First-principles data

r²SCAN run on tetragonal Mn5Si (P4/mmm) finished: average Bader volume per Mn atom = 13.1 Å^3, average Bader volume per Si atom = 13.0 Å^3
r²SCAN run on NiIrS4 (P21/c) finished: average Bader volume per Ni atom = 10.3 Å^3, average Bader volume per Ir atom = 15.2 Å^3, average Bader volume per S atom = 16.8 Å^3
r²SCAN run on monoclinic magnesium perchlorate (P2_1/c) finished: average Bader volume per Mg atom = 4.8 Å^3, average Bader volume per Cl atom = 5.2 Å^3, average Bader volume per O atom = 15.5 Å^3
r2SCAN+rVV10 run on rhombohedral BaSrPdSi (R3m) finished: average Bader volume per Ba atom = 42.1 Å^3, average Bader volume per Sr atom = 41.1 Å^3, average Bader volume per Pd atom = 27.7 Å^3, average Bader volume per Si atom = 28.5 Å^3
r²SCAN run on orthorhombic Cu4TeSe5 (Pmmn) finished: average Bader volume per Cu atom = 13.6 Å^3, average Bader volume per Te atom = 30.2 Å^3, average Bader volume per Se atom = 25.0 Å^3
r²SCAN run on Ba2NbN3 (Cmce) finished: average Bader volume per Ba atom = 26.2 Å^3, average Bader volume per Nb atom = 12.1 Å^3, average Bader volume per N atom = 19.1 Å^3
r²SCAN run on Sc2Hf2Sn2C (I4/mmm) finished: average Bader volume per Sc atom = 12.9 Å^3, average Bader volume per Hf atom = 15.3 Å^3, average Bader volume per Sn atom = 38.4 Å^3, average Bader volume per C atom = 14.4 Å^3
r²SCAN run on tetragonal BaIrAsF (P4/nmm) finished: average Bader volume per Ba atom = 24.1 Å^3, average Bader volume per Ir atom = 20.5 Å^3, average Bader volume per As atom = 22.2 Å^3, average Bader volume per F atom = 14.6 Å^3